First-principles data

Within Meep, on r²SCAN with the gap of HSE06, magnesium tantalate (P42/mnm, tetragonal) is found to have a wire-grid extinction ratio (ER) at λ = 365 nm of 0.0 dB and a 365 nm transmittance as a wire-grid polarizer of 96 %. Within r²SCAN, with independent particles, GdCuSi2 (Cmcm) is found to have a k_film(365 nm) of 2.72 and a 365 nm refractive index (RI) of the film of 2.52. Within r²SCAN, with HSE06's ε∞, tetragonal gadolinium molybdate is found to have a highest optical phonon frequency for q → 0 including the nonanalytic term of 1003 cm^-1. pyrite-type nickel diselenide (Pa-3, cubic) was studied in r²SCAN, where its shear modulus μ equals 55 GPa and its Young's modulus E equals 133 GPa. S (P3221) was studied in r²SCAN, where its high-frequency dielectric constant ε_∞ (r2SCAN) equals 5.50. Co3Ni5 (P2/m, monoclinic) was studied in r²SCAN, where its ΔH_f equals 0.00 eV/atom. Within r²SCAN+rVV10, Sc5Te4 (I4/m, tetragonal) is found to have a theoretical density of 5.06 g/cc, an energy above the convex hull of competing phases of 66 meV/atom, a cohesive energy of 4.59 eV/atom and a density of states at the Fermi level of 0.69 per eV per atom. F6In2Ti (P-3m1, trigonal) was studied in HSE, where its calculated band gap equals 3.61 eV. B2SiV5 (I4/mcm, tetragonal) was studied in r²SCAN, where its shear modulus μ equals 187 GPa and its Young's modulus E equals 445 GPa. The (010) surface plane of AsPSnZn (Cc, monoclinic) was studied in r²SCAN+rVV10, where its ionization potential equals 5.22 eV. Ca2LaRuO6 (Pc) (temperature: 300) was studied in Boltzmann equation in PET-OMat, on a structure that the potential relaxed and DFT didn't (remark: without scattering by spins), where its phononic thermal conductivity κ_ph parallel to the crystallographic b axis at 300 K from the BTE with a machine learning potential (MLP) equals 1.77 W/m·K and its lattice thermal conductivity along the c axis at 300 K (BTE, MLIP) equals 1.65 W/m·K. The (111) surface plane of As16S17 (P2, monoclinic) was studied in r²SCAN+rVV10, where its γ_surf equals 0.14 J/m².